{"compound": "ordered Hf₀.₅Ti₀.₅S₂", "space_group": "P2/m", "method": "r²SCAN+D3(BJ)", "average spacing between neighboring layers [Å]": 5.767}
{"compound": "BiSn₂Sb₃Te₈", "space_group": "Cm", "method": "rev-vdW-DF2", "average spacing between neighboring layers [Å]": 13.84}
{"compound": "YLaC₂I₂", "space_group": "Cm", "method": "PBE+D3(BJ)", "average spacing between neighboring layers [Å]": 10.53}
{"compound": "MnCrP₂S₆", "space_group": "C2", "method": "rev-vdW-DF2", "average spacing between neighboring layers [Å]": 6.265}
{"compound": "ordered Hf₀.₅Zr₀.₅S₁.₅Te₀.₅", "space_group": "Cm", "method": "r²SCAN+D3(BJ)", "average spacing between neighboring layers [Å]": 6.287}
{"compound": "ordered WS₁.₅Se₀.₅", "space_group": "C2/m", "method": "PBE+D3(BJ)", "average spacing between neighboring layers [Å]": 6.177}
{"compound": "PtSnS₂Se₂", "space_group": "P2/m", "method": "r²SCAN+D3(BJ)", "average spacing between neighboring layers [Å]": 5.747}
{"compound": "silver tetrachloroaluminate (AgAlCl₄)", "space_group": "C2/m", "method": "PBE+D3(BJ)", "average spacing between neighboring layers [Å]": 5.669}
{"compound": "VZr₂HfSe₈", "space_group": "C2/m", "method": "PBE+D3(BJ)", "average spacing between neighboring layers [Å]": 5.974}
{"compound": "ordered GeSb₂Se₁.₅Te₂.₅", "space_group": "Cm", "method": "r²SCAN+rVV10", "average spacing between neighboring layers [Å]": 13.66}
{"compound": "Sn₂TaHfS₈", "space_group": "P2/m", "method": "PBE+D3(BJ)", "average spacing between neighboring layers [Å]": 5.731}
{"compound": "SnTaS₄", "space_group": "P2/m", "method": "PBE+D3(BJ)", "average spacing between neighboring layers [Å]": 5.628}
{"compound": "InBiTe₃", "space_group": "C2/m", "method": "PBE+D3(BJ)", "average spacing between neighboring layers [Å]": 9.889}
{"compound": "CdCaBr₄", "space_group": "P2/m", "method": "PBE+D3(BJ)", "average spacing between neighboring layers [Å]": 6.302}
{"compound": "CdTiCl6", "space_group": "C2", "method": "PBE+D3(BJ)", "average spacing between neighboring layers [Å]": 5.786}
{"compound": "InBiSb₂Te₆", "space_group": "Cm", "method": "PBE+D3(BJ)", "average spacing between neighboring layers [Å]": 9.919}
{"compound": "WNbSe₄", "space_group": "C2/m", "method": "PBE+D3(BJ)", "average spacing between neighboring layers [Å]": 6.295}
{"compound": "ReMoSe₄", "space_group": "Cm", "method": "PBE+D3(BJ)", "average spacing between neighboring layers [Å]": 6.378}
{"compound": "CuTe₂Cl", "space_group": "P2₁/c", "method": "PBE+D3(BJ)", "average spacing between neighboring layers [Å]": 5.287}
{"compound": "Sb3GaSeS3Te2", "space_group": "Cm", "method": "r²SCAN+D3(BJ)", "average spacing between neighboring layers [Å]": 9.350}
{"compound": "MoSeTe", "space_group": "C2/m", "method": "PBE+D3(BJ)", "average spacing between neighboring layers [Å]": 6.668}
{"compound": "ZrSn2S3Se3", "space_group": "Cm", "method": "r²SCAN+D3(BJ)", "average spacing between neighboring layers [Å]": 6.098}
{"compound": "ReMoS₄", "space_group": "C2/m", "method": "PBE+D3(BJ)", "average spacing between neighboring layers [Å]": 6.022}
{"compound": "ordered W₀.₅Mo₀.₅SSe", "space_group": "Cm", "method": "PBE+D3(BJ)", "average spacing between neighboring layers [Å]": 6.231}
{"compound": "Ta₂GaBiSe₈", "space_group": "P2", "method": "PBE+D3(BJ)", "average spacing between neighboring layers [Å]": 5.864}
{"compound": "ReMo₃S₈", "space_group": "Pm", "method": "PBE+D3(BJ)", "average spacing between neighboring layers [Å]": 5.995}
{"compound": "BiSb₅Te₉", "space_group": "Cm", "method": "PBE+D3(BJ)", "average spacing between neighboring layers [Å]": 9.975}
{"compound": "WTeSe", "space_group": "Pm", "method": "PBE+D3(BJ)", "average spacing between neighboring layers [Å]": 6.571}
{"compound": "PtSnSe₄", "space_group": "P2/m", "method": "r²SCAN+rVV10", "average spacing between neighboring layers [Å]": 5.787}
{"compound": "ordered MoS₁.₅Se₀.₅", "space_group": "Cm", "method": "r²SCAN+D3(BJ)", "average spacing between neighboring layers [Å]": 6.235}
{"compound": "NiMnP₂S₆", "space_group": "C2", "method": "rev-vdW-DF2", "average spacing between neighboring layers [Å]": 6.359}
{"compound": "SnSSe", "space_group": "P2₁/m", "method": "PBE+D3(BJ)", "average spacing between neighboring layers [Å]": 5.940}